DFT results

We ran G0W0+BSE on tetragonal SnFCl [P4/nmm] and found that its refractive index at 589 nm with excitons is 2.375. When BiIn3Se6 [Pm] is calculated with r²SCAN+D3(BJ)+SOC, the volume is 27.0 Å³ per atom. We ran DFT-r2SCAN on Si2CN4 [Aea2] (-1% biaxial strain in the (001) plane) and found that its longest distance from Si to its first shell of neighbours is 1.721 Å and its strain normal to the (001) plane is 0.265 %. We ran MACE-MPA-0 (machine-learned potential) on tetragonal TiPtPd<sub>2</sub> [P4/mmm] (remark: without LO-TO splitting) and found that its highest zone-center phonon frequency is 212 cm⁻¹. We ran PET-MAD-S 1.6 (machine-learned potential) on orthorhombic Mo<sub>3</sub>Rh<sub>2</sub>Cu<sub>3</sub> [Amm2] (remark: doubtful: it relaxed to a cell whose proportions differ from the given one's by over 8%) and found that its volume is 13.8 Å³ per atom. We ran DFT-PBEsol on tetragonal TaMo<sub>5</sub>Ir<sub>2</sub> [P-4m2] and found that its bulk modulus is 296 GPa. We ran LDA+U on orthorhombic TaBiV<sub>2</sub>O<sub>10</sub> [Amm2] and found that its computed band gap is 1.05 eV. When cubic Fe<sub>2</sub>CoGa [F-43m] is calculated with SevenNet-l3i5 (machine-learned potential) (remark: without LO-TO splitting), the highest zone-center phonon frequency is 205 cm⁻¹. We ran DFT (LDA) on Al5P2As2Sb [R3m] and found that its mean electron effective mass is 0.33 electron masses. We ran DFT-PBEsol on In4Al3As2Sb5 [R3m] (+2% uniaxial strain along [0001]) and found that its energy relative to the unstrained cell is 3.097 meV/atom and its uniaxial stress, positive in tension is 1.639 GPa. We ran r²SCAN+rVV10 on tetragonal Rh<sub>2</sub>CoAl<sub>3</sub> [P4/mmm] and found that its net magnetic moment is 0.08 μB per atom. We ran DFT-HSE06 on trigonal ZrSiNbN<sub>3</sub> [P3m1] and found that its bulk modulus is 290 GPa. We ran DFT-HSE06 on tetragonal MgIn<sub>2</sub>ZrN<sub>4</sub> [I-42m] and found that its lowest optical phonon at the zone centre (negative if imaginary) is 137.5 cm⁻¹. When orthorhombic Ba<sub>2</sub>MgInAl<sub>6</sub> [C222] is calculated with vdW-DF3-opt2, the density of states within about 0.4 eV of the Fermi level is 0.293 states/eV per atom. We ran SevenNet-l3i5 (machine-learned potential) on hexagonal K<sub>3</sub>AgTe [P6<sub>3</sub>/m] and found that its formation energy is -0.67 eV per atom. We ran PET-OMat-S (machine-learned potential) on rhombohedral LaCoH<sub>6</sub> [R-3m] (remark: without LO-TO splitting) and found that its highest zone-center phonon frequency is 1894 cm⁻¹. When orthorhombic VW [Cmme] (lattice fixed to that of TaW) is calculated with DFT-r2SCAN, the mean distance to the nearest neighbour is 2.755 Å and the mean distance from the V site to its 14 nearest neighbours is 2.971 Å. We ran vdW-DF-cx on tetragonal Ni<sub>5</sub>Al<sub>4</sub>Si [P4/mmm] and found that its density of states within about 0.2 eV of the Fermi level is 0.380 states/eV per atom. When tetragonal Pd<sub>2</sub>MgCu<sub>3</sub> [P4/mmm] is calculated with PET-OMAD-S (machine-learned potential) (remark: doubtful: the cell is unstable against strain in DFT), the elastic constant C11 is 114.0 GPa, the elastic constant C12 is 140.3 GPa, the elastic constant C13 is 112.2 GPa, the elastic constant C33 is 156.4 GPa and the elastic constant C44 is 82.76 GPa. We ran r²SCAN-L on trigonal Ti<sub>2</sub>Ge<sub>3</sub>C<sub>5</sub> [P3m1] and found that its volume is 12.5 Å³ per atom. We ran OFR2 on K2SeO3 [P-3m1] and found that its mean electron effective mass is 1.31 electron masses. We ran DFT-PBEsol on LaHfGa2 [Cmmm] (remark: doubtful: it relaxed to a cell whose proportions differ from the given one's by over 8%) and found that its density of states within about 0.4 eV of the Fermi level is 0.791 states/eV per atom and its highest zone-centre vibration of the computed cell is 185.6 cm⁻¹. When rhombohedral CaGeTe<sub>2</sub> [R-3m] is calculated with DFT-PBEsol, the lowest optical phonon at the zone centre (negative if imaginary) is 78.42 cm⁻¹, the mean electronic relative permittivity is 13.92 and the long-wavelength refractive index (mean over directions) is 3.731. We ran DFT-r2SCAN on Pt4Pd6LiCu [I4/mmm] and found that its lattice constant a is 3.919 Å, its lattice constant c is 22.51 Å, its density is 14.31 g/cm³ and its mean distance to the nearest neighbour is 2.676 Å. When Rb2MgICl3 [Immm] is calculated with DFT-PBEsol (remark: doubtful: the cell and its end members may not have kept one structure), the energy of mixing from Rb2MgI4 and Rb2MgCl4 in the I4/mmm structure is 65.35 meV/atom. When monoclinic Cs<sub>2</sub>OsO<sub>2</sub>F<sub>4</sub> [C2/m] is calculated with DFT-PBEsol (remark: without LO-TO splitting), the highest zone-center phonon frequency is 927 cm⁻¹. When Ga2S2Se [I41md] is calculated with DFT-PBEsol, the computed band gap is 2.32 eV. We ran HSE06+D3(BJ) on triclinic HgGaCl<sub>4</sub> [P-1] (remark: without LO-TO splitting) and found that its highest zone-center phonon frequency is 400 cm⁻¹. When orthorhombic Ti<sub>5</sub>VNiPd [Pmm2] ((100) in-plane biaxial strain of +4.5%, no out-of-plane cell relaxation) is calculated with DFT-r2SCAN, the density of states within about 0.2 eV of the Fermi level is 1.149 states/eV per atom and the mean in-plane stress, positive in tension is 12.77 GPa. We ran DFT-PBEsol on monoclinic Zr<sub>2</sub>NiGe [P2<sub>1</sub>/m] and found that its volume is 17.4 Å³ per atom. We ran DFT-PBEsol on Fr2SeS2 [Cmc21] and found that its formation energy is -0.80 eV per atom. We ran DFT-r2SCAN on monoclinic In<sub>3</sub>Ga<sub>2</sub>Bi<sub>2</sub> [C2/m] (remark: doubtful: it relaxed to a cell whose proportions differ from the given one's by over 8%) and found that its bulk modulus is 34 GPa.